DFT results

wurtzite aluminum nitride, Sb-for-N substitution, q = +1, S = 1/2, approximately C_3v symmetry | DD-PBE0 on HSE06 geometries | sum of Al atomic spin populations: 0.19 electrons | sum of N atomic spin populations: 0.37 electrons | sum of Sb atomic spin populations: 0.44 electrons